AgSn$_{2}$GeTe$_{4}$ [#10]
functional: r2SCAN+rVV10
V$_{zz}$ at the Ag nucleus: 0.77 ×10²¹ V/m²
EFG asymmetry parameter η at the Ag site: 0.20
V$_{zz}$ at the Ge nucleus: -0.67 ×10²¹ V/m²
EFG asymmetry parameter η at the Ge site: 0.06
abs(C$_{Q}$) for Ge: 3.18 MHz
highest Ge NQR frequency: 0.530 MHz

Tl3PuSb2Te6 [C2/m]
functional: r2SCAN+rVV10
V$_{zz}$ at the Sb nucleus: -3.01 ×10²¹ V/m²
EFG asymmetry parameter η at the Sb site: 0.25
abs(C$_{Q}$) for Sb: 39.5 MHz
highest Sb NQR frequency: 11.7 MHz

Ba$_{2}$Fe$_{2}$P$_{2}$N [#12]
functional: DFT-r2SCAN
V$_{zz}$ at the P nucleus: -0.74 ×10²¹ V/m²
EFG asymmetry parameter η at the P site: 0.58
V$_{zz}$ at the N nucleus: -1.18 ×10²¹ V/m²
EFG asymmetry parameter η at the N site: 0.23
abs(C$_{Q}$) for N: 0.584 MHz
highest N NQR frequency: 0.472 MHz

Ta$_{5}$Cr$_{4}$Al [#123]
functional: DFT-r2SCAN
V$_{zz}$ at the Al nucleus: -0.51 ×10²¹ V/m²
EFG asymmetry parameter η at the Al site: 0.00
abs(C$_{Q}$) for Al: 1.82 MHz
highest Al NQR frequency: 0.546 MHz

C$_{14}$H$_{14}$AgClN$_{4}$O$_{4}$ [#2]
functional: r2SCAN+rVV10
V$_{zz}$ at the Ag nucleus: -24.6 ×10²¹ V/m²
EFG asymmetry parameter η at the Ag site: 0.27
V$_{zz}$ at the Cl nucleus: -0.43 ×10²¹ V/m²
EFG asymmetry parameter η at the Cl site: 0.58
abs(C$_{Q}$) for Cl: 0.858 MHz
highest Cl NQR frequency: 0.452 MHz

Np$_{2}$ONS [#156]
functional: DFT-r2SCAN
V$_{zz}$ at the O nucleus: 0.21 ×10²¹ V/m²
EFG asymmetry parameter η at the O site: 0.00
abs(C$_{Q}$) for O: 0.132 MHz
highest O NQR frequency: 0.039 MHz
V$_{zz}$ at the N nucleus: -0.51 ×10²¹ V/m²
EFG asymmetry parameter η at the N site: 0.00

Hf$_{2}$FeB$_{2}$ [#65]
functional: DFT-r2SCAN
V$_{zz}$ at the Hf nucleus: -5.68 ×10²¹ V/m²
EFG asymmetry parameter η at the Hf site: 0.01
abs(C$_{Q}$) for Hf: 463 MHz
highest Hf NQR frequency: 99.2 MHz
V$_{zz}$ at the Fe nucleus: 1.37 ×10²¹ V/m²
EFG asymmetry parameter η at the Fe site: 0.01

Ag$_{3}$ReBr$_{7}$ [#8]
functional: r2SCAN+rVV10
V$_{zz}$ at the Re nucleus: 1.60 ×10²¹ V/m²
EFG asymmetry parameter η at the Re site: 0.90
abs(C$_{Q}$) for Re: 75.3 MHz
highest Re NQR frequency: 20.2 MHz

SbCl$_{3}$F$_{6}$ [#64]
functional: r2SCAN+rVV10
V$_{zz}$ at the Sb nucleus: 3.42 ×10²¹ V/m²
EFG asymmetry parameter η at the Sb site: 0.12
abs(C$_{Q}$) for Sb: 44.9 MHz
highest Sb NQR frequency: 13.4 MHz

Ca$_{3}$La$_{2}$Ir$_{3}$O$_{14}$ [#12]
functional: DFT-r2SCAN
V$_{zz}$ at the La nucleus: -24.0 ×10²¹ V/m²
EFG asymmetry parameter η at the La site: 0.66
abs(C$_{Q}$) for La: 119 MHz
highest La NQR frequency: 24.4 MHz

vacancy-ordered double perovskite Cs$_{2}$NbCl$_{6}$
functional: r2SCAN+rVV10
V$_{zz}$ at the Cs nucleus: -1.21 ×10²¹ V/m²
EFG asymmetry parameter η at the Cs site: 0.00
abs(C$_{Q}$) for Cs: 0.101 MHz
highest Cs NQR frequency: 0.022 MHz
V$_{zz}$ at the Nb nucleus: -14.6 ×10²¹ V/m²
EFG asymmetry parameter η at the Nb site: 0.00

Ta$_{6}$NiAu [#200]
functional: DFT-r2SCAN
V$_{zz}$ at the Ta nucleus: 14.1 ×10²¹ V/m²
EFG asymmetry parameter η at the Ta site: 0.19
abs(C$_{Q}$) for Ta: 1079 MHz
highest Ta NQR frequency: 230 MHz
V$_{zz}$ at the Ni nucleus: 0.00 ×10²¹ V/m²
V$_{zz}$ at the Au nucleus: 0.00 ×10²¹ V/m²

Ca$_{2}$CoSbO$_{6}$ [#14]
functional: r2SCAN+U
V$_{zz}$ at the Ca nucleus: -2.32 ×10²¹ V/m²
EFG asymmetry parameter η at the Ca site: 0.12
abs(C$_{Q}$) for Ca: 2.29 MHz
highest Ca NQR frequency: 0.490 MHz
V$_{zz}$ at the Co nucleus: 18.3 ×10²¹ V/m²
EFG asymmetry parameter η at the Co site: 0.09

FeNbMoO$_{6}$ [#102]
functional: r2SCAN+U
V$_{zz}$ at the Mo nucleus: -0.82 ×10²¹ V/m²
EFG asymmetry parameter η at the Mo site: 0.53
abs(C$_{Q}$) for Mo: 0.434 MHz
highest Mo NQR frequency: 0.124 MHz

Zr$_{4}$TiSiSb$_{2}$ [#140]
functional: DFT-r2SCAN
V$_{zz}$ at the Zr nucleus: 2.89 ×10²¹ V/m²
EFG asymmetry parameter η at the Zr site: 0.25
abs(C$_{Q}$) for Zr: 12.3 MHz
highest Zr NQR frequency: 3.64 MHz
V$_{zz}$ at the Ti nucleus: -3.51 ×10²¹ V/m²
EFG asymmetry parameter η at the Ti site: 0.00

Mn$_{2}$Pt$_{5}$Cu [#139]
functional: DFT-r2SCAN
V$_{zz}$ at the Mn nucleus: 1.80 ×10²¹ V/m²
EFG asymmetry parameter η at the Mn site: 0.13
abs(C$_{Q}$) for Mn: 14.4 MHz
highest Mn NQR frequency: 4.30 MHz
V$_{zz}$ at the Cu nucleus: -1.73 ×10²¹ V/m²
EFG asymmetry parameter η at the Cu site: 0.00

C$_{2}$H$_{12}$F$_{6}$N$_{2}$Si (methylammonium hexafluorosilicate) [#15]
functional: r2SCAN+rVV10
V$_{zz}$ at the C nucleus: 4.02 ×10²¹ V/m²
EFG asymmetry parameter η at the C site: 0.01

CaIrSn [P-62m]
functional: DFT-r2SCAN
V$_{zz}$ at the Ca nucleus: -1.35 ×10²¹ V/m²
EFG asymmetry parameter η at the Ca site: 0.12
abs(C$_{Q}$) for Ca: 1.33 MHz
highest Ca NQR frequency: 0.284 MHz
V$_{zz}$ at the Sn nucleus: -6.23 ×10²¹ V/m²
EFG asymmetry parameter η at the Sn site: 0.41

CeUVO$_{6}$ [#163]
functional: r2SCAN+U
V$_{zz}$ at the V nucleus: 7.28 ×10²¹ V/m²
EFG asymmetry parameter η at the V site: 0.00
abs(C$_{Q}$) for V: 9.16 MHz
highest V NQR frequency: 1.96 MHz
V$_{zz}$ at the O nucleus: -2.39 ×10²¹ V/m²
EFG asymmetry parameter η at the O site: 0.68

Ti3As [P42/n]
functional: DFT-r2SCAN
V$_{zz}$ at the As nucleus: 2.24 ×10²¹ V/m²
EFG asymmetry parameter η at the As site: 0.73
abs(C$_{Q}$) for As: 16.8 MHz
highest As NQR frequency: 9.15 MHz

TiVMoRh [P4mm]
functional: DFT-r2SCAN
V$_{zz}$ at the Rh nucleus: -7.20 ×10²¹ V/m²
EFG asymmetry parameter η at the Rh site: 0.00

La3Pd3Ag [C2/m]
functional: DFT-r2SCAN
V$_{zz}$ at the Ag nucleus: 1.28 ×10²¹ V/m²
EFG asymmetry parameter η at the Ag site: 0.43

SrSnSiO$_{5}$ [#15]
functional: DFT-r2SCAN
V$_{zz}$ at the Si nucleus: -0.82 ×10²¹ V/m²
EFG asymmetry parameter η at the Si site: 0.44

CrHf$_{3}$Se$_{6}$ [#148]
functional: DFT-r2SCAN
V$_{zz}$ at the Cr nucleus: -0.26 ×10²¹ V/m²
EFG asymmetry parameter η at the Cr site: 0.00
abs(C$_{Q}$) for Cr: 0.939 MHz
highest Cr NQR frequency: 0.469 MHz
V$_{zz}$ at the Se nucleus: 5.03 ×10²¹ V/m²
EFG asymmetry parameter η at the Se site: 0.71

KNa$_{2}$AlH$_{6}$ [#146]
functional: DFT-r2SCAN
V$_{zz}$ at the K nucleus: 2.73 ×10²¹ V/m²
EFG asymmetry parameter η at the K site: 0.00
abs(C$_{Q}$) for K: 3.98 MHz
highest K NQR frequency: 1.99 MHz
V$_{zz}$ at the Al nucleus: -0.02 ×10²¹ V/m²
EFG asymmetry parameter η at the Al site: 0.00

LaSc$_{2}$Au$_{4}$Zn [#166]
functional: DFT-r2SCAN
V$_{zz}$ at the La nucleus: -7.56 ×10²¹ V/m²
EFG asymmetry parameter η at the La site: 0.00
abs(C$_{Q}$) for La: 37.6 MHz
highest La NQR frequency: 8.06 MHz
V$_{zz}$ at the Sc nucleus: 4.95 ×10²¹ V/m²
EFG asymmetry parameter η at the Sc site: 0.00

C14 TaCr$_{2}$
functional: DFT-r2SCAN
V$_{zz}$ at the Ta nucleus: 1.98 ×10²¹ V/m²
EFG asymmetry parameter η at the Ta site: 0.00
abs(C$_{Q}$) for Ta: 151 MHz
highest Ta NQR frequency: 32.5 MHz

AcAuSbH [#156]
functional: DFT-r2SCAN
V$_{zz}$ at the Ac nucleus: 9.34 ×10²¹ V/m²
EFG asymmetry parameter η at the Ac site: 0.00
V$_{zz}$ at the Sb nucleus: -15.0 ×10²¹ V/m²
EFG asymmetry parameter η at the Sb site: 0.00
abs(C$_{Q}$) for Sb: 196 MHz
highest Sb NQR frequency: 58.9 MHz

Hf$_{2}$MoAg [#123]
functional: DFT-r2SCAN
V$_{zz}$ at the Hf nucleus: 8.07 ×10²¹ V/m²
EFG asymmetry parameter η at the Hf site: 0.00
abs(C$_{Q}$) for Hf: 657 MHz
highest Hf NQR frequency: 141 MHz
V$_{zz}$ at the Mo nucleus: 11.5 ×10²¹ V/m²
EFG asymmetry parameter η at the Mo site: 0.00

Fe3CoAl4 [P4/mmm]
functional: DFT-r2SCAN
V$_{zz}$ at the Co nucleus: 3.81 ×10²¹ V/m²
EFG asymmetry parameter η at the Co site: 0.00
abs(C$_{Q}$) for Co: 38.7 MHz
highest Co NQR frequency: 8.30 MHz

CaYSe$_{2}$F [#129]
functional: DFT-r2SCAN
V$_{zz}$ at the F nucleus: -0.32 ×10²¹ V/m²
EFG asymmetry parameter η at the F site: 0.00

TlCuSn2S4 [Cmcm]
functional: DFT-r2SCAN
V$_{zz}$ at the Tl nucleus: 7.51 ×10²¹ V/m²
EFG asymmetry parameter η at the Tl site: 0.51
V$_{zz}$ at the Cu nucleus: 3.10 ×10²¹ V/m²
EFG asymmetry parameter η at the Cu site: 0.60
abs(C$_{Q}$) for Cu: 16.5 MHz
highest Cu NQR frequency: 8.73 MHz